Computed values

Cl solutes at the symmetric Σ11 (113)[1-10] tilt boundary in fcc Ir, substituting for Ir, 2.72 solute atoms per nm² by r2SCAN meta-GGA → shortest Cl-Ir contact 2.28 Å, Bader charge of the Cl solute -0.33 e, change in grain boundary normal expansion with respect to the clean boundary 0.06 Å